Task: estimate the detailed balance with unit sticking on RPBE//rev-vdW-DF2 result for CH2CHCCH on Ir(211) (remark: the same calculation in rev-vdW-DF2 missed its lab check on binding energies).
Answer: log10(k_des/s⁻¹) at 200 °C -10.1, log10(k_des/s⁻¹) at 300 °C -4.9 and log10(k_des/s⁻¹) at 400 °C -1.3

Q: What does r2SCAN+rVV10 give for a free-standing (011) slab of polar orthorhombic (Pca21) HfO2 with 12 cation layers (polar axis along c, clean surfaces) (remark: not checked against measurements; it may have no barrier to the lower form; only metastable)?
A: The average Bader charge on the cations of cation plane 1, counting from the surface with positive polarization charge is 2.57 e, the average Bader charge on the cations of cation plane 2, counting from the surface with positive polarization charge is 2.63 e, the average Bader charge on the cations of cation plane 3, counting from the surface with positive polarization charge is 2.63 e, the average Bader charge on the cations of cation plane 4, counting from the surface with positive polarization charge is 2.67 e, the average Bader charge on the cations of cation plane 5, counting from the surface with positive polarization charge is 2.65 e and the average Bader charge on the cations of cation plane 6, counting from the surface with positive polarization charge is 2.66 e.

Q: What does RPBE//rev-vdW-DF2 give for the elementary step CHOH* → CH* + OH* on Al-terminated γ-phase TiAl(110)?
A: The activation energy from the adsorbed reactant is 0.02 eV.

Task: estimate the rev-vdW-DF2 result for Si2H6 on Cu(111) (remark: an adsorbate has partly split).
Answer: d_min(Si–Cu), adsorbate Si to surface Cu 2.36 Å, d_min(H–Cu), adsorbate H to surface Cu 1.73 Å, longest silicon-hydrogen bond length in the adsorbate 1.61 Å and intra-adsorbate Si–Si bond length 2.90 Å

Task: estimate the LDA on r2SCAN+rVV10 geometries result for a free-standing (101) film of 6 cation layers cut from tetragonal (P42/nmc) HfO2 (indexed on a 3.6 × 3.6 × 5.2 Å cell, bare, doped with 2 Y for Hf and 1 O vacancy per 45 Å² cell, dopants in the outermost cation layer) (remark: the same calculation in r2SCAN+rVV10 missed its lab check; the doped film is only metastable; the doped film is only metastable with the dopants in the middle).
Answer: segregation energy relative to the middle of the film (negative = favorable) -0.632 eV per Y

Task: estimate the DFT (r2SCAN) result for a vacancy of C next to interstitial H in 4H-SiC (space group P63mc) (4H polytype, charge -1, C1 symmetry, atom: the defect's H, with 2 Si as neighbours).
Answer: largest eigenvalue of the on-site force-constant matrix (all other atoms held fixed) 10.1 eV/Å², on-site IFC (intermediate axis, other atoms fixed) 3.81 eV/Å², lowest eigenvalue of the single-atom Hessian (all other atoms frozen) 2.60 eV/Å² and harmonic zero-point energy difference (H minus D) 63 meV

Task: estimate the transition-state theory on optB88-vdW//r2SCAN+rVV10 result for the reaction OH* + BuSH → SBu* + H2O (BuSH = butanethiol) on Cu2O(100) slab with 5.6 bridge-bonded OH per nm² (native Cu oxide model) (in-plane cell area 1.43 nm², pressure of the gas 10 Pa) (remark: r2SCAN+rVV10 missed its lab check on sticking probabilities).
Answer: Arrhenius Ea of the reaction from the adsorbed state at 250 °C 0.57 eV, log10 of the surface reaction rate constant relative to the adsorbed state, k in s⁻¹, T = 250 °C 7.0, log10(k_−1/s⁻¹) for the reverse step at 250 °C 9.2 and log10 of the reaction probability per surface collision at 250 °C -3.3

Q: What does r2SCAN+rVV10//rev-vdW-DF2 give for loss of one H atom from adsorbed CH3C to the surface, forming CH2C* and H*, on Si-terminated CoSi2(111) (remark: the same calculation in rev-vdW-DF2 missed its lab check)?
A: The activation energy from the adsorbed reactant is 0.96 eV.

Task: estimate the ωB97M-V//ωB97X-D3(BJ) result for gaseous Pd(OH)2 (name: dihydroxopalladium).
Answer: anion relaxation energy (E_relaxed − E_neutral geometry) -0.18 eV

Q: What does HSE06-D3(BJ)//r2SCAN+rVV10 give for the reaction SiH4(g) → SiH3* + H* (dissociative adsorption) at two neighbouring atoms of a step's edge (bare Si and bare Si) on otherwise H-saturated Si(001)(2×1) containing SB steps without rebonding (4.73 nm² surface cell) (remark: not checked against measurements)?
A: The precursor-state adsorption energy before reaction (negative = bound) is -0.33 eV and the E(product) − E(separated reactants) is -2.45 eV.

Q: What does DFT (r2SCAN) give for tellurium on the oxygen site in quartz (silicon(IV) oxide) (space group P3221) (net magnetization 1 μB (q = +3), 2 μB (q = +2)) (remark: it has rearranged away from the named sites; a lower electronic state was found; an unsure charge correction; one charge would lose its carrier to a band; such values missed their lab check)?
A: The effective phonon frequency ħΩ for charge state +3 in the +3/+2 configuration coordinate diagram is 21 meV, the relaxation energy in charge state +2, from the equilibrium geometry of charge state +3 is 2.24 eV, the mean number of phonons emitted (Huang–Rhys factor) on relaxing in charge state +2 from the charge +3 geometry is 140, the effective phonon frequency ħΩ for charge state +2 in the +3/+2 configuration coordinate diagram is 14 meV and the free-to-bound emission linewidth at 0 K (electron capture in charge state +3) is 0.65 eV.

Task: estimate the DD-RSH-CAM result for Na on Ca's site in CaF2 (space group Fm-3m) (remark: a lower state may be missing; this method missed its lab check on levels).
Answer: free-to-bound emission linewidth at 300 K (electron capture in charge state 0) 1.26 eV

Task: estimate the DFT (r2SCAN) result for an Mo atom inserted into amorphous Ti38B25N37 (relaxed from the largest voids, site-averaged) (remark: a learned potential made the glass).
Answer: Bader charge of Mo at its equilibrium site 0.81 e, Bader volume of Mo at its equilibrium site 14.5 Å3, magnetic moment of Mo at rest (not at a saddle point) 0.0 μB and separation of the molybdenum atom from its closest neighbor in the relaxed state 2.09 Å

Q: What does r2SCAN+rVV10 give for Rh_5 cluster supported on a MoS2 monolayer (lowest total energy among the structures sampled, no cluster-surface reaction) (remark: this method missed its lab check; rests on an intact structure that is metastable against reacting with the surface)?
A: The reaction energy for dissociation into adsorbed fragments of 3 and 2 atoms is 1.40 eV.

Task: estimate the r2SCAN-D4//ωB97X-D3(BJ) result for gas-phase OH⁺ formation via e⁻ + BF(OH) → BF + OH⁺ + 2e⁻ (remark: not checked against measurements).
Answer: thermochemical threshold Eth(0 K) 17.34 eV

Q: What does harmonic transition-state theory on RPBE//rev-vdW-DF2 give for the reaction Al(CH3CH(CH2)CH3)2(CH2CHCH2)* → Al(CH3CH(CH2)CH3)(CH2CHCH2)* + CH3CH(CH2)CH3* on Al/Co-terminated CoAl(110) (remark: a bond is so stretched that an adsorbate may be little more than its pieces; the program warned about an electronic state)?
A: The log10 of the forward rate coefficient in s⁻¹ at 200 °C is 6.9, the log10 of the forward rate coefficient in s⁻¹ at 300 °C is 7.8 and the log10 of the forward rate coefficient in s⁻¹ at 400 °C is 8.4.